DFT results

GGA-PBE predicts that FeCrGe (P6_3/mmc, #194) has a net moment of 1.3 μB/atom.

GGA-PBE predicts that GaAlP2 (Pmc21) (+2.4% uniaxial strain along [001], other dimensions held) has a hole mass (harmonic mean over directions) of 0.320 m_e, an energy relative to the unstrained cell of 6.139 meV/atom and a uniaxial stress, positive in tension of 3.910 GPa.

LDA+U gives Li2Co3F8 (R-3m, #166) a net moment of 0.7 μB/atom.

GGA-PBE gives GeSiCSn (Cm, #8) ((001) in-plane biaxial strain of -3%) a longest distance from Si to its first shell of neighbours of 2.011 Å and a strain normal to the (001) plane of 2.277 %.

LDA predicts that HfReS2Se2 (P-6m2, #187) ((0001)-plane biaxial strain: +3.6%, cell clamped out of plane) has a density of states within about 0.2 eV of the Fermi level of 0.369 states/eV per atom.

r²SCAN gives Cu3PSb (P-6m2) (at 15 GPa) (remark: doubtful: the k-mesh, or the interpolation on it, may be too coarse) a density of states within about 0.2 eV of the Fermi level of 0.598 states/eV per atom.

GGA-PBE gives ZrW2TiSi4 (Pm) (+1.5% biaxial strain in the (001) plane) a density of states within about 0.2 eV of the Fermi level of 0.669 states/eV per atom, an energy relative to the unstrained cell of 6.259 meV/atom and a mean in-plane stress, positive in tension of 4.370 GPa.

PET-OMat-S (machine-learned potential) predicts that ordered PdGe0.5Si0.5 (P2_1, #4) ((001)-plane biaxial strain: +2.4%, cell clamped out of plane) has an energy relative to the unstrained cell of 14.97 meV/atom and a mean in-plane stress, positive in tension of 6.032 GPa.

PET-OMat-S (machine-learned potential) gives MnTi2HfO6 (R3, #146) a lowest optical phonon at the zone centre (negative if imaginary) of 141.9 cm⁻¹.

r²SCAN gives Ag2PdSn (Pm) a density of states within about 0.2 eV of the Fermi level of 0.354 states/eV per atom.

GGA-PBEsol predicts that ordered Rb0.5Li0.5I0.5Br0.5 (R3m, #160) has an energy of formation of -1.6 eV/atom.

MACE-MPA-0 (machine-learned potential) predicts that ordered Hf0.5Ti0.5SiO4 (I-4m2, #119) has an energy of formation of -3.1 eV/atom.

LDA gives rutile hafnium oxide ((001) in-plane biaxial strain of +3.6%) an energy relative to the unstrained cell of 36.89 meV/atom and a mean in-plane stress, positive in tension of 13.05 GPa.

HSE06@PBE predicts that Sr2PbMgNb2O9 (P-3m1, #164) (under an applied pressure of 5 GPa) has a computed smallest direct gap of 4.942 eV.

GGA-PBEsol gives gamma′-Ni3Ga a net moment of 0.2 μB/atom. When Ni3Ga (Pm-3m) is measured, the saturation moment per atom is 0.029 μB (doped with 0.1 at.% Fe; printed per Fe atom, magnetization).

PET-OMat-S (machine-learned potential) predicts that Li16Sb2N8O (R-3, #148) has a volume of 10 Å³/atom.